crystal	case	method	remark	result
Si3Ge (P-4m2) doped with 3.8×10²⁰ cm⁻³ phosphorus (1.04% of the Si sites)	ordered alloy, supercell with periodic neutral dopants, site neighbouring 4 Si, lattice constants from r2SCAN for the undoped host, -42m site, no spin-orbit	HSE06 on r2SCAN geometries	this method missed its lab check; another form is close in energy, and other methods may prefer it	cc component of the optical mass tensor for undoped host bands rigidly filled to the same electron density 0.350 m_0; rigid-band optical mass m*_opt perpendicular to c of the undoped crystal at matched electron density 0.470 m_0
Si3Ge (P-4m2) with a substitutional Tl concentration of 7.5×10²⁰/cm³ (2.08% of Si lattice sites)	ordered alloy, charge-neutral dopants repeated periodically, Si_2Ge_2-coordinated site, cell at the pristine-host r2SCAN lattice, site symmetry mm2 (C2v), spin-orbit omitted	TASK on r2SCAN geometries	the same calculation in HSE06 missed its lab check; another form is close in energy, and other methods may prefer it	c-axis optical mass m*_opt (undoped host, rigid bands, same hole concentration) 0.314 m_0; hole optical effective mass perpendicular to c from the rigid bands of the pristine host at equal carrier density 0.315 m_0